Compound & Symmetry & Functional & Formation energy from the elements [eV atom⁻¹] & experiment \\
\hline
Lu₃O₄F & No. 9 & r²SCAN & -3.86 & - \\
FeO & No. 129 & GGA-PBE & -0.86 & FeO (Fm-3m): formation enthalpy -272 kJ/mol, or -1.41 eV/atom \\